r²SCAN+rVV10 run on α-cristobalite SiO2(101) with 4.9 single silanols per nm², band of the O-H stretch of OH bonded to Si (2 modes per cell) at the reacting site before the step O-H* + RuCp2 → O-Ru(C5H5)* + CpH, 1.6 nm² cell (remark: not checked against measurements) finished: IR intensity per cell with the field normal to the surface = 8.9 km/mol